Simulation summary

CoPtNi2 (space group I-4m2), neutral N interstitial, 32-atom cell by r2SCAN+rVV10 -> density of states within about 0.4 eV of the Fermi level 0.936 states/eV per atom, spin polarisation near the Fermi level -65.40 %, largest spin moment on one atom 2.100 μB
Nb1 Pt2 S2 Se1 Te3 (space group Cm, #8) by HSE06 hybrid DFT -> density of states within about 0.4 eV of the Fermi level 0.359 states/eV per atom
In4 Sr1 Y3 (space group P4/mmm, #123) by DFT (PBEsol) -> density of states within about 0.4 eV of the Fermi level 0.604 states/eV per atom
Co1 Sn1 Ti1 (space group Pnma, #62) by r2SCAN meta-GGA -> density of states within about 0.4 eV of the Fermi level 0.529 states/eV per atom
Nb1 Sc2 Si2 (space group P4/mbm, #127) by TM -> density of states within about 0.4 eV of the Fermi level 0.814 states/eV per atom
Mo1 Ta8 (space group I4/mmm, #139), neutral carbon interstitial (C_i), 27-atom cell by r2SCAN meta-GGA (remark: doubtful) -> density of states within about 0.4 eV of the Fermi level 1.013 states/eV per atom
Au1 La5 Sn2 (space group Pbam, #55), arsenic-for-tin substitution (As_Sn), 1 in 8 by r2SCAN+SOC -> density of states within about 0.4 eV of the Fermi level 0.910 states/eV per atom
O12 Sr4 Ta1 Ti3 (space group Im-3m, #229) by r2SCAN+rVV10 -> density of states within about 0.4 eV of the Fermi level 0.171 states/eV per atom
In1 Mn1 Rh2 (space group P4/mmm, #123), lead-for-indium substitution (Pb_In), under -1% of biaxial strain in the (001) plane, 1 in 8 by r2SCAN meta-GGA -> density of states within about 0.4 eV of the Fermi level 0.423 states/eV per atom, spin polarisation near the Fermi level 51.04 %, net spin moment of the cell 37.4 μB, largest spin moment on one atom 4.010 μB
Cu2 In1 Pd3 (space group C2/m, #12), cadmium-for-indium substitution (Cd_In), 1 in 6 by HSEsol -> density of states within about 0.4 eV of the Fermi level 0.207 states/eV per atom
L12 NbRu3 (space group Pm-3m, #221), rhenium-for-niobium substitution (Re_Nb), 1 in 8 by AM05 -> density of states within about 0.4 eV of the Fermi level 1.063 states/eV per atom
Al5 W1 (space group P6_322, #182), gold-for-aluminum substitution (Au_Al) (site 1 of 3), 1 in 30 by r2SCAN-L -> density of states within about 0.4 eV of the Fermi level 0.285 states/eV per atom